DFT results

Ag₃Cu₂NiSn₂ [R3m, rhombohedral]; PBEsol; lattice constant a: 4.473 Å; c: 22.09 Å; crystallographic density D_x: 9.721 g/cm3; mean distance to the closest neighbouring atom: 2.672 Å
InGaSSe [P-6m2]; PBE+D3(BJ); formation energy per atom: -0.5 eV atom⁻¹